Simulation summary

Task: estimate the r2SCAN+rVV10 result for BiScSe2 (R-3m).
Answer: band centre from the Fermi level (filled shells, Se 4p) -2.95 eV

Task: estimate the r2SCAN+rVV10 result for Am2CsCuSe4 (Cmcm).
Answer: band centre from the Fermi level (filled shells, Am 5f) -0.66 eV, electrons per atom (filled shells, Se 4p) 4.6 and band centre from the Fermi level (filled shells, Se 4p) -2.64 eV

Q: What does r2SCAN+rVV10 give for Cs3Pu3SbSe8 (R-3m)?
A: The band centre from the Fermi level (filled shells, Sb 5s) is -8.03 eV, the electrons per atom (filled shells, Sb 5p) is 2.3, the electrons per atom (filled shells, Se 4p) is 4.6 and the band centre from the Fermi level (filled shells, Se 4p) is -2.40 eV.

Task: estimate the r2SCAN+rVV10 result for GeVSe3 (P21/m).
Answer: band centre from the Fermi level (filled shells, Se 4p) -3.07 eV

Q: What does r2SCAN+rVV10 give for BiHfSe (P3m1)?
A: The band centre from the Fermi level (filled shells, Se 4p) is -3.70 eV.

Task: estimate the DFT-r2SCAN result for C3Re2U2 (C2/m).
Answer: band centre from the Fermi level (filled shells, C 2p) -4.38 eV

Q: What does DFT-r2SCAN give for Y8C3As2 (C2/m)?
A: The band centre from the Fermi level (filled shells, As 4p) is -2.87 eV.

Task: estimate the DFT-r2SCAN result for AlBi3Hf2 (P-4m2).
Answer: band centre from the Fermi level (filled shells, Bi 6p) -2.92 eV

Q: What does DFT-r2SCAN give for BiZrS2 (R-3m)?
A: The band centre from the Fermi level (filled shells, S 3p) is -4.10 eV.

Task: estimate the r2SCAN+rVV10 result for Ba2BiInSb (P21/m).
Answer: band centre from the Fermi level (filled shells, Sb 5p) -2.09 eV

Q: What does r2SCAN+rVV10 give for Y2SbTe (R3m)?
A: The band centre from the Fermi level (filled shells, Te 5s) is -12.22 eV, the electrons per atom (filled shells, Te 5p) is 4.6 and the band centre from the Fermi level (filled shells, Te 5p) is -3.87 eV.

Task: estimate the r2SCAN+rVV10 result for CNbSe2V (P3m1).
Answer: band centre from the Fermi level (filled shells, Se 4p) -3.33 eV